Computed values

| Formula | Case | Theory | Remark | Result |
|---|---|---|---|---|
| bare Ru(0001) | reaction RuO4 → RuO4* (between the inhibitors) at a full inhibitor layer of butanethiol (bound by BuSH → C4H9S* + ½ H2; 5.7 per nm²), 1.57 nm² cell, gas at 10 Pa | transition-state theory on rev-vdW-DF2//r²SCAN+rVV10 | not checked against measurements; each molecule is taken to wait as the bound ion; from a constrained structure, not a true saddle; its electronic state is in doubt; the adsorbed precursor is ionized, so this holds only at about one per cell; the inhibitors move aside, over an unknown barrier; the top may be a constrained point on the way into the layer; with estimated vibrations | log10 of the net rate per site in s⁻¹ at 150 °C, ignoring competing reactions -7.1; log10 of the net rate per site in s⁻¹ at 250 °C, ignoring competing reactions -5.6; log10 of the net rate per site in s⁻¹ at 350 °C, ignoring competing reactions -4.6 |
| a-TiO₂ with an OH site density of 4.1 sites/nm² | reaction [C5H7O2]* + Ru(tmm)(CO)3 → [C5H7O2]Ru(tmm)(CO)2* + CO (Ru(tmm)(CO)3 = tricarbonyl(trimethylenemethane)ruthenium) at a full inhibitor layer of acetylacetone (enol) (bound by Hacac + OH* → C5H7O2* + H2O; 2.0 per nm²), less one molecule per cell,, in-plane cell area 1.46 nm², pressure of the gas 10 Pa | transition-state theory on HSE06-D3(BJ)//r²SCAN+rVV10 | not checked against measurements; an unconfirmed saddle; one patch of a glass that a learned potential made; with estimated vibrations | log10 of the net rate per site in s⁻¹ at 150 °C, ignoring competing reactions -15.6; log10 of the net rate per site in s⁻¹ at 250 °C, ignoring competing reactions -12.8; log10 of the net rate per site in s⁻¹ at 350 °C, ignoring competing reactions -10.9 |
| clean Co(0001) surface | reaction Ru(tmm)(CO)3 → C7H5O3Ru* + H* (by C-H scission; Ru(tmm)(CO)3 = tricarbonyl(trimethylenemethane)ruthenium) at a full inhibitor layer of (dimethylamino)trimethylsilane (bound by SiMe3(NMe2) → SiC5H14N* + ½ H2; 2.0 per nm²), less one molecule per cell,, in-plane cell area 1.47 nm², pressure of the gas 10 Pa | transition-state theory on r²SCAN+rVV10 | not checked against measurements; an unconfirmed saddle; assumes that the H is carried off; no path to this product was searched; with estimated vibrations | log10 of the net rate per site in s⁻¹ at 150 °C, ignoring competing reactions 4.0; log10 of the net rate per site in s⁻¹ at 250 °C, ignoring competing reactions 4.2; log10 of the net rate per site in s⁻¹ at 350 °C, ignoring competing reactions 4.1 |
| a-SiO₂ with an OH site density of 4.1 sites/nm² | reaction O-H* + Hf(NMe2)4 → O-Hf(NMe2)3* + HNMe2 (Hf(NMe2)4 = tetrakis(dimethylamido)hafnium) at a full inhibitor layer of bis(dimethylamino)dimethylsilane (bound by SiMe2(NMe2)2 + H* → SiC4H12N* + C2H7N; 2.1 per nm²), in-plane cell area 1.45 nm², pressure of the gas 10 Pa | transition-state theory on ωB97M-V//r²SCAN+rVV10 | not checked against measurements; one patch of a glass that a learned potential made; the slab has a lower form; with estimated vibrations | log10 of the net rate per site in s⁻¹ at 150 °C, ignoring competing reactions -0.1; log10 of the net rate per site in s⁻¹ at 250 °C, ignoring competing reactions -0.9; log10 of the net rate per site in s⁻¹ at 350 °C, ignoring competing reactions -1.4 |
| clean W(110) surface | reaction C6H9* + H2O → hexyne + OH* at a full inhibitor layer of 3-hexyne (bound by hexyne → C6H9* + ½ H2; 3.4 per nm²), in-plane cell area 1.48 nm², pressure of the gas 10 Pa | transition-state theory on optB88-vdW//r²SCAN+rVV10 | r2SCAN+rVV10 missed its lab check on layers' densities and losses; the loss may only thin the layer | log10 of the net rate per site in s⁻¹ at 150 °C, ignoring competing reactions -15.7; log10 of the net rate per site in s⁻¹ at 250 °C, ignoring competing reactions -11.0; log10 of the net rate per site in s⁻¹ at 350 °C, ignoring competing reactions -8.0; log10 of the net rate per site in s⁻¹ at 450 °C, ignoring competing reactions -5.8 |
| clean Pt(111) surface | reaction MoCl5 → MoCl4* + Cl* at a full inhibitor layer of aniline (bound by aniline → aniline*; 1.8 per nm²), less one molecule per cell,, in-plane cell area 1.67 nm², pressure of the gas 10 Pa | transition-state theory on rev-vdW-DF2//r²SCAN+rVV10 | not checked against measurements; its electronic state is in doubt; the product can fall back, so it assumes a further step that takes 1 s; with estimated vibrations | log10 of the net rate per site in s⁻¹ at 250 °C, ignoring competing reactions 1.5; log10 of the net rate per site in s⁻¹ at 400 °C, ignoring competing reactions 1.3; log10 of the net rate per site in s⁻¹ at 550 °C, ignoring competing reactions 1.2 |
| hydroxylated monoclinic ZrO₂ (1̄11) surface with a bridging OH density of 4.5 nm⁻² | reaction Hf(NO3)4 → Hf(NO3)3* + NO3*, in-plane cell area 1.33 nm², pressure of the gas 10 Pa | transition-state theory on ωB97M-V//r²SCAN+rVV10 | r2SCAN+rVV10 missed its lab check on sticking probabilities; a higher saddle may lie on the way; includes a rearrangement of the surface; the adsorbed molecule has a nearly broken bond; the product can fall back, so it assumes a further step that takes 1 s | log10 of the net rate per site in s⁻¹ at 150 °C, ignoring competing reactions -2.4; log10 of the net rate per site in s⁻¹ at 250 °C, ignoring competing reactions -1.8; log10 of the net rate per site in s⁻¹ at 350 °C, ignoring competing reactions -1.5; log10 of the net rate per site in s⁻¹ at 450 °C, ignoring competing reactions -1.2 |
| Si(110), with one H on each top Si atom | reaction Si-H* + PCl3 → Si-PCl2* + HCl, 1.25 nm² cell, gas at 10 Pa | transition-state theory on HSE06-D3(BJ)//r²SCAN+rVV10 | r2SCAN+rVV10 missed its lab check on sticking probabilities; with estimated vibrations | log10 of the net rate per site in s⁻¹ at 150 °C, ignoring competing reactions -20.1; log10 of the net rate per site in s⁻¹ at 250 °C, ignoring competing reactions -16.1; log10 of the net rate per site in s⁻¹ at 350 °C, ignoring competing reactions -13.4; log10 of the net rate per site in s⁻¹ at 450 °C, ignoring competing reactions -11.4 |
| non-crystalline Si₃N₄ with 4.3 surface NH₂ and 4.3 surface NH per square nanometer | reaction N-H* + MoO2Br2 → N-MoO2Br* + HBr at a full inhibitor layer of acetylacetone (enol) (bound by Hacac + NH2* → C5H7O2* + NH3; 3.4 per nm²), in-plane cell area 1.16 nm², pressure of the gas 10 Pa | transition-state theory on HSE06-D3(BJ)//r²SCAN+rVV10 | not checked against measurements; a higher saddle may lie on the way; an unconfirmed saddle; its edge-sharing tetrahedra may be unusually reactive; one patch of a glass that a learned potential made; other bonds change too; the separated products may be too high; the slab has a lower form; with estimated vibrations | log10 of the net rate per site in s⁻¹ at 250 °C, ignoring competing reactions -13.2; log10 of the net rate per site in s⁻¹ at 400 °C, ignoring competing reactions -10.3; log10 of the net rate per site in s⁻¹ at 550 °C, ignoring competing reactions -8.5 |
| a-HfO₂ with an OH site density of 6.7 sites/nm² | reaction O-[C4H12NSi]* + HfCp(NMe2)3 → O-Hf(C5H5)(NMe2)2* + [C4H12NSi]NMe2 (HfCp(NMe2)3 = (cyclopentadienyl)tris(dimethylamido)hafnium) at a full inhibitor layer of bis(dimethylamino)dimethylsilane (bound by SiMe2(NMe2)2 + H* → SiC4H12N* + C2H7N; 1.7 per nm²), in-plane cell area 1.19 nm², pressure of the gas 10 Pa | transition-state theory on r²SCAN+rVV10 | not checked against measurements; a higher saddle may lie on the way; an unconfirmed saddle; one patch of a glass that a learned potential made; other bonds change too; with estimated vibrations | log10 of the net rate per site in s⁻¹ at 150 °C, ignoring competing reactions -22.9; log10 of the net rate per site in s⁻¹ at 250 °C, ignoring competing reactions -19.9; log10 of the net rate per site in s⁻¹ at 350 °C, ignoring competing reactions -17.8 |
| clean NiSi(010) facet (space group No. 62 in the Pnma setting, shortest lattice vector b) | reaction [C5H14NSi]* + HfCl4 → Cl* + [C5H14NSi]HfCl3* at a full inhibitor layer of (dimethylamino)trimethylsilane (bound by SiMe3(NMe2) → SiC5H14N* + ½ H2; 0.9 per nm²), in-plane cell area 1.13 nm², pressure of the gas 10 Pa | transition-state theory on r²SCAN+rVV10 | not checked against measurements; the product can fall back, so it assumes a further step that takes 1 s; the slab has a lower form; with estimated vibrations | log10 of the net rate per site in s⁻¹ at 150 °C, ignoring competing reactions -24.2; log10 of the net rate per site in s⁻¹ at 250 °C, ignoring competing reactions -19.4; log10 of the net rate per site in s⁻¹ at 350 °C, ignoring competing reactions -16.6 |
| clean C54-TiSi₂(001) surface | reaction RuO4 → Ru* + O* + O* + O* + O* (in which further bonds part too), in-plane cell area 1.57 nm², pressure of the gas 10 Pa | transition-state theory on optB88-vdW//r²SCAN+rVV10 | r2SCAN+rVV10 missed its lab check on sticking probabilities; a higher saddle may lie on the way; a lower path may exist; includes a rearrangement of the surface; other bonds change too; the adsorbed molecule has a nearly broken bond; the slab has a lower form | log10 of the net rate per site in s⁻¹ at 150 °C, ignoring competing reactions 4.3; log10 of the net rate per site in s⁻¹ at 250 °C, ignoring competing reactions 4.3; log10 of the net rate per site in s⁻¹ at 350 °C, ignoring competing reactions 4.2; log10 of the net rate per site in s⁻¹ at 450 °C, ignoring competing reactions 4.2 |